Q: What does r2SCAN give for Nb2GeSiSb2 in P-4m2?
A: The shear modulus of elasticity is 99.4 GPa, the tensile modulus is 240 GPa, the Poisson's ratio is 0.21, the ρ is 7.85 g/cm^3, the bulk modulus of elasticity is 137 GPa and the universal anisotropy index A^U is 0.08.

Q: What does r2SCAN give for Sr5Al5Si in P-6m2?
A: The shear modulus of elasticity is 23.3 GPa, the tensile modulus is 58.4 GPa, the Poisson's ratio is 0.25, the ρ is 3.25 g/cm^3, the bulk modulus of elasticity is 39.5 GPa and the universal anisotropy index A^U is 0.02.

Q: What does r2SCAN give for ErPdZn in P-62m?
A: The shear modulus of elasticity is 25.8 GPa, the tensile modulus is 71.3 GPa, the Poisson's ratio is 0.38, the ρ is 9.93 g/cm^3, the bulk modulus of elasticity is 101 GPa and the universal anisotropy index A^U is 0.36.

Task: estimate the r2SCAN result for V2Fe4Al3 in P-3m1.
Answer: shear modulus of elasticity 93.7 GPa, tensile modulus 231 GPa, Poisson's ratio 0.23, ρ 6.06 g/cm^3, bulk modulus of elasticity 144 GPa and universal anisotropy index A^U 1.0

Task: estimate the r2SCAN result for Ba2H3I in P-3m1.
Answer: shear modulus of elasticity 16.9 GPa, tensile modulus 42.5 GPa, Poisson's ratio 0.26, ρ 4.71 g/cm^3, bulk modulus of elasticity 29.2 GPa and universal anisotropy index A^U 1.4

Q: What does r2SCAN+U give for cryolite-type Na3FeF6?
A: The shear modulus of elasticity is 27.3 GPa, the tensile modulus is 69.9 GPa, the Poisson's ratio is 0.28, the ρ is 3.22 g/cm^3, the bulk modulus of elasticity is 52.4 GPa and the universal anisotropy index A^U is 0.27.

Q: What does r2SCAN give for Rh3Te4 in Fd-3m?
A: The shear modulus of elasticity is 18.3 GPa, the tensile modulus is 51.9 GPa, the Poisson's ratio is 0.42, the ρ is 8.22 g/cm^3, the bulk modulus of elasticity is 103 GPa and the universal anisotropy index A^U is 1.1.

Task: estimate the r2SCAN+rVV10 result for CaSn2Br6 in C2/m.
Answer: shear modulus of elasticity 10.2 GPa, tensile modulus 26.1 GPa, Poisson's ratio 0.28, ρ 4.52 g/cm^3, bulk modulus of elasticity 18.8 GPa and universal anisotropy index A^U 1.8